DFT results

1. tetragonal SnHfSr2O6(100) (space group I4/m), 5.7 Å thin film: PBEsol electron affinity 2.5 eV
2. PbSnS3 (space group R3m), under +0.8% of biaxial strain in the (0001) plane (on the ordered crystal's own axes): LDA electronic density of states near the Fermi level (within about 0.4 eV) 0.235 states/eV per atom
3. rhombohedral LaI3 (space group R-3), atomically thin sheet, 1-layer slab: vdW-DF-cx VBM depth below vacuum 6.8 eV
4. orthorhombic ZrSrO3 (space group Imma), substitutional hafnium impurity at the zirconium site (Hf_Zr), sublattice concentration 1/6: PBE (remark: doubtful) substitutional energy -0.4 eV
5. monoclinic Pb3MgI8 (space group P2/m), atomically thin sheet, 2 ML: PBE+D3(BJ) electron effective mass m* 0.28 m_0
6. rhombohedral Sn2GeSe6 (space group R-3), atomically thin sheet, 1-layer slab: MS2 VBM depth below vacuum 6.0 eV
7. monoclinic ordered Ga1.5Al0.5S3(010) (space group Cm), 7.3 Å thin film: PBE+D3 (remark: doubtful: it includes the strain energy of another functional's geometry) surface energy 0.6 J m⁻²
8. tetragonal WHfTe8 (space group P422): PW91 calculated band gap 0.0 eV
9. In2Au, thin (110)-oriented layer, thickness t ≈ 9 Å: PBEsol electronic density of states near the Fermi level (within about 0.2 eV) 0.392 states/eV per atom
10. hexagonal AlHf4N3 (space group P63/mmc), substitutional carbon impurity at the nitrogen site (C_N) (site 1 of 2), 5.56% C-doped: PBE electronic density of states near the Fermi level (within about 0.4 eV) 0.206 states/eV per atom
11. NbMo (space group Cmmm), under -1.5% of biaxial strain in the (100) plane: PBEsol a 3.230 Å, b-axis lattice constant 4.478 Å, cell parameter along the c axis 4.414 Å
12. ordered Sn0.5Ge0.5STe0.5Se0.5, atomically thin sheet: r²SCAN (remark: doubtful: it includes the strain energy of another functional's geometry) mixing enthalpy ΔH_mix with respect to SnGeS2Se2 and SnGeS2Te2 in the same 2D structure 14.65 meV/atom
13. monoclinic Al5Cu4Au(010) (space group Cm), 6.2 Å thin film: r²SCAN mean nearest-neighbour distance 2.492 Å, z_max − z_min of the slab's atomic positions 4.347 Å, minimum interatomic distance 2.405 Å
14. rhombohedral HfCdCl6 (space group R3): MACE-MPA-0+D3(BJ) (machine-learned potential) bulk modulus B 13 GPa
15. portlandite CaH2O2, atomically thin sheet, 1-layer slab: PBE+D3(BJ) calculated band gap 3.7 eV
16. PdSe2 (space group Pa-3), neutral Se vacancy, 24-atom cell: PBEsol average displacement of first-nearest-neighbor atoms away from the defect site -0.004 Å, largest displacement of a host atom 0.210 Å
17. rhombohedral GeSe: vdW-DF-C09 (remark: doubtful: it includes the strain energy of another functional's geometry) ΔHf -0.3 eV atom⁻¹ [measured: GeSe (Pnma): formation enthalpy -50.3 kJ/mol (298.15 K)]
18. orthorhombic RuSeTe (space group Pmn21): RPBE calculated minimum direct energy gap 0.907 eV
19. monoclinic ordered Cd0.5Zn0.5Cl2 (space group C2/m): PBE+D3(BJ) average interlayer distance d 5.856 Å
20. monoclinic GeSiN2O (space group Cm), neutral oxygen vacancy defect (Vac_O) (next to 2 Ge), 30-atom host supercell, chemical potentials taken from the elemental phases: SevenNet-0 (machine-learned potential) formation enthalpy 3.7 eV
21. wurtzite GaN (space group P63mc), W substituting for Ga, under +0.75% of biaxial strain in the (0001) plane, 1 in 18: PBE (remark: doubtful: the moment doesn't fit the electron count, so bands are partly filled on this k-mesh) total magnetic moment per cell 1.969 μ_B, largest local magnetic moment (spin contribution) 0.733 μ_B
22. orthorhombic NiFeB2 (space group Amm2), substitutional copper impurity at the iron site (Cu_Fe), sublattice concentration 1/6: PET-OMat-S (machine-learned potential) substitutional energy 1.4 eV
23. monoclinic Sb2SSeTe (space group P21/m): PBE+D3(BJ) average interlayer distance d 9.704 Å
24. trigonal ordered In0.5Al0.5P0.5As0.5(11-20) (space group P3m1), 10.3 Å thin film: PBE surface energy 0.5 J m⁻²